Simulation summary

Al1 Co1 Ti1 [Cmcm]; GGA-PBEsol; volume: 13.3 Å³ per atom
ZrAg2Sn [Fm-3m]; HSE; calculated band gap: 0.00 eV
HfCo4Ge6 [I-42m], (001) surface, 12.8 Å film; HSE03; work function: 5.06 eV
Rb2NaMnO4 [P21/m], (010) surface, 11.9 Å film; HSEsol; net moment: 0.25 μB per atom
MoRh4 [I4/m], (110) surface, 12.8 Å film; HSE (remark: doubtful: it includes the strain energy of another functional's geometry); surface energy: 2.63 J/m²
picotpaulite (Fe2TlS3), neutral S vacancy (4-fold site), 24 atoms per supercell; LAK; density of states within about 0.4 eV of the Fermi level: 0.449 states/eV per atom; spin polarisation near the Fermi level: 12.63 %; largest spin moment on one atom: 3.329 μB
(100) P1 Ru1 S1 surface [P2_1/c], 16.0 Å thick film; SevenNet-l3i5 (machine-learned potential); surface energy: 0.78 J/m²
C1 In2 O7 Ta2 [P1], middle one of the dopant pairs; LC-ωPBE; calculated widest gap near the Fermi level: 7.169 eV; calculated gap between filled and empty levels: 7.169 eV; net spin moment of the cell: 2 μB; largest spin moment on one atom: 1.123 μB
Ge1 Ta5 [Cmmm]; GGA-PBEsol; energy of formation: -0.11 eV per atom
Al3 In5 P1 Sb7 [Pm], Bi on the Sb site (site 4 of 7), 1/14 substitution; mBEEF (remark: doubtful: it includes the strain energy of another functional's geometry); substitution energy: 0.46 eV
Bi1 Pd1 S1 [P2_13], neutral Pd antisite on the S site, 24 atoms per supercell; r²SCAN; density of states within about 0.4 eV of the Fermi level: 0.379 states/eV per atom
MoCoSi [Pnma]; PET-OMat-S (machine-learned potential); bulk modulus: 232 GPa